Simulation summary

[PBE0-D3(BJ)] gaseous [Lu(NMe2)3]2: shortest Lu-N distance, centre to ligand = 2.110 Å, longest Lu–N coordination distance at the Lu center = 2.322 Å, intrinsic atomic orbital charge on the central Lu = 1.16 e, q(Lu) of the central atom from Bader analysis = 2.06 e, spacing between the two central atoms = 3.380 Å
[r2SCAN+rVV10 on rescaled rev-vdW-DF2 geometries] Ti(0001) with one top-layer Ti atom replaced by N, N relaxes off the site (remark: the same calculation in rev-vdW-DF2 missed its lab check on pure metals; magnetic, but relaxed without spin): reaction energy of N-for-Ti substitution by NH₃ gas, with 3/2 H₂(g) and solid Ti as by-products = -1.93 eV, energy of segregation from the corresponding site 4.5 Å deep to this site (negative if favorable) = -1.45 eV